Calculated properties

[PBEsol] Si3CGe2 (P3m1, trigonal), (11-20) surface plane, 3.6 Å film: computed direct band gap = 0.689 eV
[WC] Ta2Nb2CN3 (P-3m1), O substituting for N (next to 6 Ta), 8.33% O: density of states within about 0.4 eV of the Fermi energy = 0.350 states/eV per atom
[PBEsol] TiRu2Al (P4/mmm), neutral Al-on-Ti antisite, 32-atom cell, from the pure elements: formation energy = 0.15 eV
[PBEsol] ZnTi2N MAX phase: computed electronic band gap = 0.00 eV
[HSE06] Al4Cu2Co, thin film exposing the (100) face, about 12 Å thick (on the ordered crystal's own axes), with In for the outermost Al: computed electronic band gap = 0.00 eV
[PET-OMAD-S (machine-learned potential)] CdMgSSe (P4/mmm, tetragonal), (110) surface plane, 16.3 Å film: specific surface energy = 0.25 J/m²
[r2SCAN] ordered In0.25Al0.75As (Pmm2, orthorhombic), point defect Cd_In, 1 in 4: computed maximum gap around the Fermi energy = 1.577 eV, computed energy of the lowest unoccupied state relative to the highest occupied state = 0.000 eV
[PET-OMat-S (machine-learned potential)] PtTi3Se6 (R-3, rhombohedral), neutral point defect Pt_Se, 30-atom cell, from the pure elements: formation energy = 1.39 eV
[HSE12s] Cu4Pt3 (C2/m, monoclinic), (100) surface plane, 10.4 Å film: computed electronic band gap = 0.00 eV
[PBEsol] lithium niobite (P6_3/mmc, hexagonal), point defect Re_Nb, 1 in 8 (remark: doubtful: the moment doesn't fit the electron count, so bands are partly filled on this k-mesh): total magnetization of the cell = 1.679 μB, largest single-site spin moment (m_max) = 0.459 μB
[HSE06] Ag2Sc2C, thin film exposing the (11-20) face, about 10 Å thick (on the ordered crystal's own axes), with Mg for the outermost Sc: computed electronic band gap = 0.00 eV
[PBEsol] Co2Ni3Cu2 (I4mm), (100) surface, 6.1 Å film: specific surface energy = 2.56 J/m²